Calculated properties

| Compound | Symmetry | Theory | Result |
|---|---|---|---|
| PdSrN | P4$_2$/mmc | r2SCAN | interband contribution to ε$_2$ at 0.5 eV 17; interband contribution to ε$_2$ at 0.75 eV 10; interband contribution to ε$_2$ at 1 eV 3.3; interband contribution to ε$_2$ at 1.25 eV 2.6; interband contribution to ε$_2$ at 1.5 eV 2.8; interband contribution to ε$_2$ at 2 eV 3.3 |
| K$_2$La$_2$O$_7$B$_2$ | P2$_1$/c | r2SCAN | average volume per atom 14.2 Å³/atom |
| NbRhLi$_4$O$_6$ | C2 | r²SCAN shifted to the HSE06 gap | n(0) 2.17; optical permittivity ε$_{opt}$ 4.71; n(589 nm) 2.24; long-wavelength birefringence 0.168; birefringence at a wavelength of 589 nm 0.199; reciprocal dispersive power 22 |
| Tb4IrIn | F-43m | r2SCAN | Tb 5d partial density of states at the Fermi level per eV per Tb atom 0.65; Ir 5d partial density of states at the Fermi level per eV per Ir atom 0.18; In 5s partial density of states at the Fermi level per eV per In atom 0.013; In 5p partial density of states at the Fermi level per eV per In atom 0.38 |
| CuUAsN | P4/nmm | r2SCAN | theoretical band-gap energy 0.00 eV |
| AgZrSc | Cmcm | r2SCAN | lightness in the CIE L*a*b* color space 80; a* coordinate in CIELAB color space 0.00; CIE b* -1; CIE 1976 a,b chroma 1 |
| Ni$_2$BaGe | Pmmn | r2SCAN | elastic stiffness constant C$_{11}$ 167 GPa; elastic stiffness constant C$_{12}$ 39.0 GPa; elastic stiffness constant C$_{13}$ 35.0 GPa; elastic stiffness constant C$_{22}$ 111 GPa; elastic stiffness constant C$_{23}$ 47.2 GPa; elastic stiffness constant C$_{33}$ 88.0 GPa |
| CaYAl3O7 | P21 | r²SCAN + SOC | valence-band spin-splitting energy 0.00 meV; spin splitting of the conduction band 0.00 meV |
| Ba$_6$P$_2$NS | P2$_1$/c | r²SCAN+rVV10 | mean net atomic charge of Ba from Bader analysis 1.20 e; mean net atomic charge of P from Bader analysis -1.93 e; mean net atomic charge of N from Bader analysis -1.86 e; mean net atomic charge of S from Bader analysis -1.50 e |
| SnMgCu$_2$Te$_4$ | Pmn2$_1$ | r²SCAN+rVV10 | unsigned quadrupole coupling constant (QCC) of Mg 0.650 MHz; highest zero-field quadrupole resonance frequency of the Mg nuclei 0.184 MHz; electric field gradient V$_{zz}$ at Sn 0.91 ×10²¹ V/m²; quadrupole asymmetry parameter for tin 0.38 |
| HfC$_2$N$_4$ | Pbcn | r2SCAN | K/G 2.87; longitudinal sound velocity 4.70 km s⁻¹; speed of sound (transverse waves) 2.29 km s⁻¹; average speed of sound 2.58 km s⁻¹; θ$_{Debye}$ 303 K; amorphous limit of the lattice thermal conductivity 0.81 W/(m·K) |
| huanghoite-(Ce) (BaCeC$_2$O$_6$F) | - | HSE06 | theoretical direct gap E$_g$^dir 4.65 eV |